Computed values

The Si_{As}-V_{As} associate in cubic gallium arsenide (Cs-symmetric defect, net charge +2) was studied in RPBE at r2SCAN's lattice, where its mean bond length d_Si–Ga from the defect Si to its 4 nearest Ga atoms (64-atom host supercell, 1×1×1 k-mesh) equals 2.361 Å.